Compound & Symmetry & Method & Remark & Maximum zone-center phonon frequency (no LO-TO splitting) [cm-1] \\
\hline
Sb$_{2}$Se & P4/nmm & rev-vdW-DF2 & without LO-TO splitting & 143 \\
HfZr$_{2}$B$_{6}$ & P6/mmm & HSE06 hybrid DFT & without LO-TO splitting & 814 \\